Computed values

Q: What does r2SCAN, against HSE06's band edges give for interstitial H in Ag3Sn2Ge3P6 [I-43m]?
A: The donor level below the CBM is 0.07 eV, the distance of the deepest charge transition level from the closer band edge is 0.07 eV, the acceptor level above the VBM is 0.43 eV and the E_f(H_i⁺, E_F = E_VBM) is 1.39 eV.

Task: estimate the r2SCAN+rVV10 result for a (101) slab of Ga₄SnSb₂Se [I4̄2m, No. 121].
Answer: γ_surf 0.7 J m⁻²

Task: estimate the DFT-r2SCAN result for Hf₃Ir [I4̄2m, No. 121].
Answer: mean atomic volume 20 Å³ per atom

Q: What does r2SCAN, against HSE06's band edges give for interstitial Co in InTa7O19 [P-6c2]?
A: The distance of the deepest charge transition level from the closer band edge is 1.71 eV.

Task: estimate the DFT-HSE06 result for Ba2ZrNb2O9 [P63/mmc].
Answer: computed band gap E_g 3.5 eV

Q: What does r2SCAN+rVV10 give for Cu2CdSiSe4 [Pmn21]?
A: The degree of flatness of the equilibrium particle shape is 1.44, the Wulff area fraction of the main facet family is 42 %, the surface energy weighted by Wulff facet area fractions is 0.451 J m⁻² and the 5 nm particle formation energy is -0.371 eV/atom.

Task: estimate the DFT-r2SCAN result for a (011̄1) slab of CaTi₂N₃ [P3̄m1, No. 164].
Answer: work function Φ 1.4 eV

Q: What does DFT-r2SCAN give for Pd₂Au₃ [Cmcm, No. 63]?
A: The mean atomic volume is 16 Å³ per atom.

Q: What does DFT-r2SCAN give for GSO (gadolinium oxyorthosilicate)?
A: The compression modulus is 138 GPa.

Q: What does DFT-r2SCAN give for LiGd₅ [Pmma, No. 51]?
A: The mean atomic volume is 32 Å³ per atom.

Task: estimate the DFT-PBEsol result for CrZr31N32 [Pm-3m].
Answer: computed band gap E_g 0.0 eV

Task: estimate the r2SCAN+rVV10 result for UVC₂ [Pnma, No. 62].
Answer: net spin moment 0.0 μ_B/atom

Q: What does DFT-r2SCAN give for a (010) slab of Ag₂CdGeTeS₃ [Cm, No. 8] (remark: on (010), next to Ag, Cd and S)?
A: The r2SCAN dissociative adsorption energy of H₂ (adjacent fragments) is -0.01 eV.

Q: What does a hydrogen-like model (on r2SCAN+rVV10's band mass) give for a Si-for-Ga substitution in ordered In₀.₂₅Ga₀.₇₅Sb [P4̄3m, No. 215] (remark: a hydrogen-like estimate)?
A: The HSE06 trap depth of the deepest defect level, relative to the nearest band edge is 0.00 eV and the silicon donor binding energy below the conduction band edge with the HSE06 hybrid functional is 0.00 eV.

Q: What does DFT-HSE06 give for PbMgO₃ [R3̄, No. 148]?
A: The enthalpy of formation is -1.6 eV/atom.

Task: estimate the DFT-r2SCAN result for the (110) surface of LiRhAl2 [Fm-3m].
Answer: γ_surf 1.4 J m⁻²